Crystal  Space group  System  Functional  Remark  Electron band mass [m_e]
Ga4Al2PAs5  Cm  +3% equibiaxial strain in (100), other strain components zero  PBEsol  -  0.04
Mg3PSb  P3m1  -  GLLB-SC  -  0.33
BaZnOSe  Pm  -  PBE  -  0.37
Al2Ga2P3As  Pm  -  r2SCAN  doubtful  0.30
TiSi5C6  P3m1  -  GFN1-xTB (tight binding)  -  1.42
W4Se5Te3  Cm  -  PBE+D3(BJ)  doubtful  0.43
MnHfO3  R3c  +1.5% (0001) biaxial strain  PBE  -  0.82
Sr3SnZr2O9  Cmmm  at 12 GPa  vdW-DF-C09  -  0.79
SnWO5  I4mm  -  LDA  doubtful  0.97
AlVO4  Cmmm  -  LAK  -  1.00
GePb2O6  C222  -  r2SCAN  -  0.34
MoSeTe  P-6m2  -  r2SCAN  -  0.68
BaSnTi2O7  Imma  -  PBEsol  -  0.43
LaYSc2O6  P-3m1  +3% biaxial strain in the (10-10) plane  LDA  -  0.95
Na2SeO3  P321  +2.25% biaxial strain in the (0001) plane  LDA  -  1.14
aluminum monosulfide  P63mc  -  PBE+D3(BJ)  -  0.57